DFT results

When diffusion of the interstitial C along the coincidence interface of tetragonal MoSi2(110) with Ti(0001) (matched at 4:9 surface cells, rotated by 0.1°, Ti strained by 2.8% and 2.5%) is calculated with r²SCAN (remark: this method missed its lab check; an idealized interface; the defect probably lies lower away from the interface), the defect segregation energy with respect to bulk MoSi₂ (negative = bound) is -5.24 eV.

When diffusion of the interstitial O along the coincidence interface of tetragonal MoSi2(110) with Si-terminated 3C-SiC(111) (matched at 4:9 surface cells, rotated by 0.1°, SiC strained by -2% and -2.3%) is calculated with r²SCAN (remark: this method missed its lab check; an idealized interface), the defect segregation energy with respect to bulk MoSi₂ (negative = bound) is -4.56 eV.

When diffusion of the pair of substitutional Cl and a vacancy on Si sites along the coincidence interface of tetragonal MoSi2(110) with Ti-terminated TiN(111) (matched at 4:9 surface cells, rotated by 0.1°, TiN strained by 0.9% and 0.6%) is calculated with GGA-PBEsol (remark: the same calculation in r2SCAN missed its lab check; an idealized interface), the defect segregation energy with respect to bulk MoSi₂ (negative = bound) is -2.32 eV.

We ran GGA-PBEsol on diffusion of the interstitial O along the (103)[010] symmetric tilt grain boundary in C11b MoSi2 (remark: not checked against measurements) and found that its defect segregation energy with respect to bulk MoSi₂ (negative = bound) is -1.09 eV.